| Crystal | Case | Method | Remark | Result |
|---|---|---|---|---|
| wurtzite AlN with Gd on 33.3% of the cation sites | (0001) film at +1% biaxial strain, one quasi-random Al32Gd16N48 cell, single domain | DFT (r2SCAN) | not checked against measurements | e$_{33}$ 1.93 C m⁻²; e$_{31}$ -0.70 C m⁻²; e$_{15}$ -0.36 C m⁻²; effective e$_{31}$ of a clamped film -1.65 C m⁻² |
| Ca-doped wurtzite ZnO with Ca on 25% of cation sites | film orientation (0001), -3% biaxial strain, single quasi-random Zn$_{36}$Ca$_{12}$O$_{48}$ supercell, mono-domain | DFT (r2SCAN) | not checked against measurements | e$_{33}$ 1.17 C m⁻²; e$_{31}$ -0.71 C m⁻²; e$_{15}$ -0.62 C m⁻²; effective e$_{31}$ of a clamped film -1.36 C m⁻² |
| polar orthorhombic (Pca21) HfO2 with Si on 6.25% of the cation sites | (111) film at +1% biaxial strain, one quasi-random Hf30Si2O64 cell, single domain, axis 1 the long one and 3 along the polarization as counted from fluorite | DFT (LDA) | not checked against measurements | e$_{33}$ -2.01 C m⁻²; e$_{31}$ -2.40 C m⁻²; e$_{32}$ -1.69 C m⁻²; e$_{15}$ -0.50 C m⁻²; e$_{24}$ 0.84 C m⁻² |
| Y-doped polar orthorhombic HfO$_{2}$ (Pca2₁) with Y on 12.5% of cation sites and charge-compensating vacancies on 3.12% of O sites | zero external stress, one Hf$_{28}$Y$_{4}$O$_{62}$ SQS supercell, one domain, index 1 for the long axis and 3 for the polar axis, pointing along P relative to fluorite | r²SCAN+rVV10 | not checked against measurements | e$_{33}$ -0.71 C m⁻²; e$_{31}$ -0.09 C m⁻²; e$_{32}$ -1.06 C m⁻²; e$_{15}$ 0.24 C m⁻²; e$_{24}$ 0.66 C m⁻² |